Simulation summary

Task: estimate the r2SCAN+rVV10 result for antipolar orthorhombic (Pbca) ZrO2 with Mg on 6.25% of the cation sites and compensating vacancies on 3.12% of the O sites (clamped to the polar phase's (111) plane at 0% biaxial strain, in its own lowest orientation, one quasi-random Zr30Mg2O62 cell).
Answer: Q_Bader(Mg), mean 1.77 e, Q_Bader(Zr), mean 2.68 e and Q_Bader(O), mean -1.36 e